Computed values

| crystal | symmetry | theory | result | expt. |
|---|---|---|---|---|
| spinel Mg2GeO4 | - | r²SCAN | density 4.39 g/cm³; energy above competing phases -20 meV/atom; cohesive energy 5.22 eV/atom | density 4.38 g/cm³ (spinel) |
| B2 RuGa | - | r²SCAN | net magnetic moment 0.00 μB/atom | - |
| Nb1 Se3 | P21/m, no. 11 | r²SCAN+rVV10 | formation energy -0.80 eV/atom | - |
| CsGaS2-mC16 | - | HSE | formation energy -1.19 eV/atom | - |